{"formula": "Si⁰–Si³⁺–O pathway for silicon migration in model A of the Si(111)–SiO2 interface (case 69: r_Si–Si = 2.34 Å, θ_Si–O–Si = 148°) strained by +5.0%", "xc": "PET-MAD (a learned potential)", "ΔE_f referenced to the same atom in the Si crystal [eV]": 1.71, "migration barrier E_m [eV]": 2.00}
{"formula": "P hopping along Si¹⁺-Si³⁺-O at a thick Si(001)/SiO2 interface, model C (entry 16: Si-Si 2.36 Å, Si-O-Si 139°)", "xc": "PET-MAD (a learned potential)", "ΔE_f referenced to the same atom in the Si crystal [eV]": 2.26, "total-energy change for the migration step [eV]": 2.41}